O vacancy close to the interface between SiO2 and 4H-SiC(11-20), 1.7 Å into the amorphous SiO2 from interface 2, at a site bonded to 2 Si by HISS (remark: one site in one model; one charge is only metastable; the same calculation in HSE06 missed its lab check) → 0/-1 trap level above the valence band edge of 4H-SiC 3.86 eV